Simulation summary

We ran r²SCAN+rVV10 with HSE06 band edges on ZrSiO4(110) deposited on MgF2(100), fit 2 and found that its valence offset (film less substrate) is 2.73 eV and its conduction offset (film less substrate) is -0.410 eV.

When I41/amd HfSiO4(100) on I4/mcm TlSe(110) is calculated with r²SCAN+rVV10 with HSE06 band edges, the valence offset (film less substrate) is -4.38 eV and the conduction offset (film less substrate) is 2.39 eV.

We ran r²SCAN+rVV10 with HSE06 band edges on P-3m1 Nd2O3(0001) on P-3m1 La2O3(0001), fit 2 (remark: 4f levels left out) and found that its valence offset (film less substrate) is 0.0352 eV and its conduction offset (film less substrate) is 0.0337 eV.

We ran r²SCAN+rVV10 with HSE06 band edges on Immm Rb2PtS2(011) on P-4m2 AlGaAs2(100) [zincblende (110)] and found that its valence offset (film less substrate) is 0.985 eV and its conduction offset (film less substrate) is 1.65 eV.

We ran r²SCAN+rVV10 with HSE06 band edges on R-3m Sr2NI(10-11) on Fd-3m Si(100) and found that its valence offset (film less substrate) is -0.0123 eV and its conduction offset (film less substrate) is 1.67 eV.

When Sr2B2O5(001) deposited on WS2(0001) is calculated with r²SCAN+rVV10 with HSE06 band edges, the valence offset (film less substrate) is -1.19 eV and the conduction offset (film less substrate) is 3.47 eV.

When BaMoO4(101) deposited on Bi2Se3(0001), fit 2 is calculated with r²SCAN+rVV10 with HSE06 band edges, the valence offset (film less substrate) is -1.08 eV and the conduction offset (film less substrate) is 4.23 eV.

We ran r²SCAN+rVV10 with HSE06 band edges on Pnnm RuP2(101) on C2/c Ba2ZnO3(001) and found that its valence offset (film less substrate) is 2.19 eV and its conduction offset (film less substrate) is -1.23 eV.

We ran r²SCAN+rVV10 with HSE06 band edges on BaCu2O2(100) deposited on CoCr2O4(111), fit 2 and found that its valence offset (film less substrate) is 1.18 eV and its conduction offset (film less substrate) is -0.0919 eV.

We ran r²SCAN+rVV10 with HSE06 band edges on Cu3TaSe4(100) deposited on PbClF(001) and found that its valence offset (film less substrate) is 2.58 eV and its conduction offset (film less substrate) is 0.688 eV.

When PbSe(100) deposited on Xe(100) is calculated with r²SCAN+rVV10 with HSE06 band edges, the valence offset (film less substrate) is 3.63 eV and the conduction offset (film less substrate) is -3.03 eV.

When Ga2Se3(010) deposited on BaF2(110), fit 2 is calculated with r²SCAN+rVV10 with HSE06 band edges, the valence offset (film less substrate) is 3.84 eV and the conduction offset (film less substrate) is -2.94 eV.

We ran r²SCAN+rVV10 with HSE06 band edges on F-43m AlAs(110) on P-43m Cu3TaSe4(110) and found that its valence offset (film less substrate) is 0.0418 eV and its conduction offset (film less substrate) is -0.373 eV.

We ran r²SCAN+rVV10 with HSE06 band edges on rhombohedral MoS2(0001) deposited on hexagonal BN(0001) and found that its valence offset (film less substrate) is 0.887 eV and its conduction offset (film less substrate) is -3.22 eV.

When BaTe(100) deposited on Zr3GeO8(001) is calculated with r²SCAN+rVV10 with HSE06 band edges, the valence offset (film less substrate) is 3.26 eV and the conduction offset (film less substrate) is -0.413 eV.

When Fm-3m MgSe(100) on Fm-3m BaO(100) is calculated with r²SCAN+rVV10 with HSE06 band edges, the valence offset (film less substrate) is 2.52 eV and the conduction offset (film less substrate) is 1.83 eV.

When F-43m AlAs(111)A on F-43m InP(111)B, fit 3 is calculated with r²SCAN+rVV10 with HSE06 band edges, the valence offset (film less substrate) is -0.200 eV and the conduction offset (film less substrate) is 0.398 eV.

When BiAlO3(11-20) deposited on Nb2O5(100) is calculated with r²SCAN+rVV10 with HSE06 band edges, the valence offset (film less substrate) is 0.497 eV and the conduction offset (film less substrate) is 0.0697 eV.

We ran r²SCAN+rVV10 with HSE06 band edges on Fd-3m Bi2Sn2O7(110) on I-42d CuInS2(110) and found that its valence offset (film less substrate) is -2.64 eV and its conduction offset (film less substrate) is -0.323 eV.

We ran r²SCAN+rVV10 with HSE06 band edges on FeSi(100) deposited on AgGaSe2(101) and found that its valence offset (film less substrate) is 0.546 eV and its conduction offset (film less substrate) is 0.613 eV.

We ran r²SCAN+rVV10 with HSE06 band edges on P3121 Se(10-10) on P-3m1 HfS2(0001) and found that its valence offset (film less substrate) is 1.25 eV and its conduction offset (film less substrate) is 0.975 eV.

When GaP(100) deposited on HoN(100) is calculated with r²SCAN+rVV10 with HSE06 band edges (remark: 4f levels left out), the valence offset (film less substrate) is 0.519 eV and the conduction offset (film less substrate) is 1.90 eV.

When MnF2(110) deposited on Si(111), fit 4 is calculated with r²SCAN+rVV10 with HSE06 band edges, the valence offset (film less substrate) is -2.51 eV and the conduction offset (film less substrate) is 1.20 eV.

When I-42d SiO2(110) on P63/mmc BN(0001), fit 2 is calculated with r²SCAN+rVV10 with HSE06 band edges, the valence offset (film less substrate) is -2.95 eV and the conduction offset (film less substrate) is -0.641 eV.

We ran r²SCAN+rVV10 with HSE06 band edges on R-3c AlF3(0001) on Fdd2 PtF4(100) and found that its valence offset (film less substrate) is -2.34 eV and its conduction offset (film less substrate) is 5.10 eV.

We ran r²SCAN+rVV10 with HSE06 band edges on trigonal GeO2(10-11) deposited on AlSb(110) and found that its valence offset (film less substrate) is -3.60 eV and its conduction offset (film less substrate) is 0.275 eV.

When Mg3Sb2(0001) deposited on MnSe(100) is calculated with r²SCAN+rVV10 with HSE06 band edges, the valence offset (film less substrate) is 1.23 eV and the conduction offset (film less substrate) is -0.453 eV.

When R-3m Ge4As2Te7(0001) on Pm-3m BaSnO3(100) is calculated with r²SCAN+rVV10 with HSE06 band edges, the valence offset (film less substrate) is 1.82 eV and the conduction offset (film less substrate) is -0.595 eV.

We ran r²SCAN+rVV10 with HSE06 band edges on AlGaAs2(100) [zincblende (110)] deposited on Cu2CdSnTe4(101) and found that its valence offset (film less substrate) is -0.315 eV and its conduction offset (film less substrate) is 0.923 eV.

We ran r²SCAN+rVV10 with HSE06 band edges on HoNiSb(110) deposited on CuCl(110) (remark: 4f levels left out) and found that its valence offset (film less substrate) is 1.15 eV and its conduction offset (film less substrate) is -0.803 eV.

We ran r²SCAN+rVV10 with HSE06 band edges on ZnTe(110) deposited on rhombohedral CuAlO2(01-12) and found that its valence offset (film less substrate) is 0.986 eV and its conduction offset (film less substrate) is -0.477 eV.

We ran r²SCAN+rVV10 with HSE06 band edges on InP(100) deposited on Al4CO4(010) and found that its valence offset (film less substrate) is 2.90 eV and its conduction offset (film less substrate) is -0.931 eV.